{"compound": "Ta2Ni3Si", "space_group": "P63/mmc", "method": "r2SCAN", "volume per atom [A^3/atom]": 12.8}
{"compound": "orthorhombic Ca₂CuNiN₂", "space_group": "Pmmm", "method": "r2SCAN", "net magnetic moment μ [μB/atom]": 0.00}
{"compound": "monoclinic BaYI₅", "space_group": "P2₁/m", "method": "r2SCAN+rVV10", "net magnetic moment μ [μB/atom]": 0.00}
{"compound": "monoclinic Li₄Cr₂O₅", "space_group": "C2/m", "method": "r2SCAN", "ρ_calc [g/cm³]": 3.79, "decomposition energy ΔEd (compound minus competing phases) [meV per atom]": 26, "cohesion energy [eV atom⁻¹]": 4.78}